Al3PAsSb (Imm2)
functional: BLYP
orientationally averaged effective hole mass (harmonic average): 0.224 m_e

AlB$_5$N$_3$P$_3$ (No. 8)
functional: GFN1-xTB (tight binding)
remark: doubtful
orientationally averaged effective hole mass (harmonic average): 0.495 m_e

Na$_2$BiSbO$_4$ (No. 1)
functional: LAK
remark: doubtful: it includes the strain energy of another functional's geometry
heat of formation: -1.63 eV/atom

In2O3 (Ia-3), on the lattice of Gd2O3
functional: DFT (PBEsol)
mean nearest-neighbour distance: 2.257 Å
mean In-site bond distance (CN = 6): 2.301 Å

ordered Hf$_{0.25}$Zr$_{0.75}$O$_2$ (No. 115), sheared by +5.4% between the [110] and [001] axes
functional: DFT (PBEsol)
E$_{strained}$ − E$_{unstrained}$: 3.250 meV/atom
tangential stress: 1.786 GPa

MnZn$_4$ (No. 229), uniaxially strained by +2% along [001]
functional: DFT (PBE)
remark: not the ground state
atomic volume: 17.6 Å³ per atom

cubic PbTiO$_3$
functional: DFT-LDA
remark: doubtful
conduction-band effective mass: 0.62 m_e

YRe$_2$SiC (No. 63), P = 2 GPa
functional: optB86b-vdW
density of states within about 0.2 eV of the Fermi energy: 0.444 states/eV per atom

Ba$_2$CaNb$_3$O$_9$ (No. 65)
functional: DFT (PBEsol)
mass per unit volume: 6.179 g/cm³
mean nearest-neighbour distance: 2.181 Å
lattice constant a: 5.735 Å
b-axis lattice constant: 17.14 Å
lattice parameter c: 4.032 Å
mean Nb-site bond distance (CN = 6): 2.022 Å

Ba$_2$Sb$_2$O$_5$ (No. 14)
functional: GLLB-SC
computed band-gap energy: 3.21 eV

CuCo (No. 187)
functional: DFT (PBE)
Fermi-surface average of v$_F$: 3.212 10⁵ m/s
spin polarization ratio near the Fermi energy: -65.56 %
modulus of rigidity (Hill average): 64.67 GPa
aggregate Young's modulus Y (VRH): 171.8 GPa
elastic stiffness constant C$_{11}$: 295.3 GPa
elastic stiffness constant C$_{12}$: 151.4 GPa

Sr$_2$TiSnO$_6$ (No. 87), uniaxially strained by +0.75% along [001]
functional: DFT-LDA
computed lowest direct bandgap: 3.019 eV

GaMgInO$_4$ (No. 160)
functional: DFT-LDA
conduction-band effective mass: 0.26 m_e

ordered Ni$_3$Li$_3$ZnSn$_{0.5}$Ge$_{0.5}$ (No. 42)
functional: PET-OMat-S (machine-learned potential)
lowest ω$_{opt}$(Γ) (< 0 if imaginary): 92.39 1/cm

HfSnS$_2$Se$_2$ (No. 156), uniaxially strained by -2.25% along [11$\bar{2}$0]
functional: SevenNet-l3i5+D3(BJ) (machine-learned potential)
lowest ω$_{opt}$(Γ) (< 0 if imaginary): 19.30 1/cm

Fe$_2$Co$_3$Pt$_3$ (No. 99), uniaxially strained by +1% along [100]
functional: DFT (PBEsol)
lattice parameter c: 7.156 Å
mass per unit volume: 14.44 g/cm³
mean nearest-neighbour distance: 2.506 Å
shortest Fe–neighbor distance in the first coordination shell: 2.442 Å
distance from iron to the furthest atom in its first coordination sphere: 2.796 Å
average transverse strain: -0.376 %